Within r²SCAN, Hf impurity at the Sigma 3 (111) symmetric tilt boundary about [1-10] in bcc Mo (solute on the Mo site 3.8 Å away from the interface plane, boundary area of 0.69 nm² per solute atom) (remark: this method missed its lab check) is found to have a segregation energy relative to a substitutional site in bulk Mo (negative = favorable segregation) of 0.21 eV.